DFT results

| Formula | Space group | Functional | Width of hyperbolic range [eV] | Mean interband ε2 from 800 to 2500 nm |
|---|---|---|---|---|
| BiRhTe | Pmn21 | DFT (r2SCAN) | 0.04 | 16 |
| ScSn2Zn2 | Cmcm, No. 63 | DFT (r2SCAN) | 0.00 | 52 |
| AuY2Zn7 | P-4m2, No. 115 | DFT (r2SCAN) | 0.00 | 35 |
| Ag2Ca4GaZn | R-3m, No. 166 | DFT (r2SCAN) | 0.00 | 22 |
| Ca6Au5Ga | Immm | DFT (r2SCAN) | 0.00 | 26 |
| Ca3InRh | Fmmm, No. 69 | DFT (r2SCAN) | 0.00 | 27 |
| Mg2SnZn2 | Cmmm, No. 65 | DFT (r2SCAN) | 0.00 | 30 |
| Mg2PtSiSr | I4mm, No. 107 | DFT (r2SCAN) | 0.00 | 16 |
| VRh6Zn5 | Cmmm | DFT (r2SCAN) | 0.00 | 38 |
| CaGaSrZn | Amm2, No. 38 | DFT (r2SCAN) | 0.00 | 30 |
| LaNi4Zn | P-6m2, No. 187 | DFT (r2SCAN) | 0.00 | 47 |
| Co3Ga2Y | P6/mmm, No. 191 | DFT (r2SCAN) | 0.00 | 43 |